{"compound": "added oxygen atom in amorphous Hf41Si11N48", "system": "mean of the supercells, without zero-point correction", "method": "DFT-r2SCAN", "remark": "not checked against measurements; an unconverged hop may be higher; the glass itself settled at a saddle, which makes this unsure; a most stable site has a host atom moved to another place, and a lower one may have been missed; for H in metallic glasses such barriers are mostly above the measured ones; a learned potential made the glass", "Ea for diffusion [eV]": 2.87}